{"compound": "monoclinic GaIn2Y6P3", "space_group": "#12", "method": "LDA", "remark": "doubtful: it includes the strain energy of another functional's geometry", "energy of mixing from Y2InP and Y2GaP in the R-3m structure [meV/atom]": 9.673}